ordered Sc₃.₅In₁.₅N in Cmmm, No. 65, temperature: 750
functional: HSE06
four-phonon scattering rate normalized to the total rate for heat-carrying phonons at 750 K (BTE at the HSE06 level): 10.0 %
Λ at κ_cum/κL = 0.5 (HSE06 phonon BTE, 750 K): 17.9 nm